[r²SCAN+rVV10] Bi1 O6 Sn1 Y1 in P-31c, #163: magnetization M = 0.00 μB per atom
[r2SCAN] Co8 Fe3 Ga4 Hf1 in R-3m, #166: magnetization M = 1.03 μB per atom
[r2SCAN] NiAs-type CoSb: magnetization M = 0.00 μB per atom
[r2SCAN] Cs4SiBr3 in P-42m: magnetization M = 0.00 μB per atom
[r2SCAN] Co3 Lu2 Ru1 in P63/mmc, #194: magnetization M = 0.73 μB per atom
[r²SCAN+U] CuBeO2 in Pna21: magnetization M = 0.25 μB per atom
[r2SCAN] Ti1 V4 W3 in P-4m2, #115: magnetization M = 0.33 μB per atom
[r²SCAN+rVV10] wurtzite HgSe: magnetization M = 0.00 μB per atom
[HSE06] TlSr4Hf12TaO32 in P1: magnetization M = 0.00 μB per atom
[r2SCAN] O3 Sb1 Tl1 in R-3, #148: magnetization M = 0.00 μB per atom
[r²SCAN+rVV10] Au3 S3 Y1 in R-3, #148: magnetization M = 0.00 μB per atom
[r2SCAN] N4 Si2 Zr1 in Cmce, #64: magnetization M = 0.00 μB per atom
[r2SCAN] GaBN2 in I-42d: magnetization M = 0.00 μB per atom
[r2SCAN] SrLa2NiTe5 in P21/m: magnetization M = 0.07 μB per atom
[r²SCAN+rVV10] zinc blende BP in F-43m, #216: magnetization M = 0.00 μB per atom
[r2SCAN] Al1 O6 Sc3 in R-3, #148: magnetization M = 0.00 μB per atom
[r2SCAN] Mg1 Nb1 O4 Rb1 in Pna21, #33: magnetization M = 0.00 μB per atom
[r²SCANh] O8 W3 Zn2 in R3m, #160: magnetization M = 0.00 μB per atom
[r2SCAN] Ba2 O6 Sn1 Th1 in R-3, #148: magnetization M = 0.00 μB per atom
[r2SCAN] B6 Ti2 W3 in I41md, #109: magnetization M = 0.00 μB per atom
[r2SCAN] Ge3 Pt3 Y2 in Im-3m, #229: magnetization M = 0.00 μB per atom
[r²SCAN+U] Cu5 Ni1 O13 Sc6 in P-6m2, #187: magnetization M = 0.00 μB per atom
[r²SCAN+rVV10] Au1 Se3 V1 in C2/m, #12 (remark: the magnetic order is undecided): magnetization M = 0.22 μB per atom
[r2SCAN] B2 Ti3 in Pmn21, #31: magnetization M = 0.00 μB per atom
[r²SCAN+U] Ba4 Li1 Mn1 O12 Te1 W1 in P3m1, #156: magnetization M = 0.00 μB per atom
[r2SCAN] B2 Hf1 Ni3 in P6/mmm, #191: magnetization M = 0.18 μB per atom
[r²SCAN+U] Cu1 Fe1 Mg1 O3 in Pbca, #61: magnetization M = 0.00 μB per atom
[r2SCAN] Ir1 Lu1 O4 in Cmc21, #36 (remark: the magnetic order is undecided): magnetization M = 0.00 μB per atom
[r2SCAN] Ge3 In7 in P2/m, #10: magnetization M = 0.00 μB per atom
[r2SCAN] BaBiSnF7 in P4mm: magnetization M = 0.00 μB per atom
[r²SCANh] O4 Ru1 Ti1 in I41md, #109: magnetization M = 0.00 μB per atom
[r2SCAN] MgVMo3N6 in P6322 (remark: the magnetic order is undecided): magnetization M = 0.00 μB per atom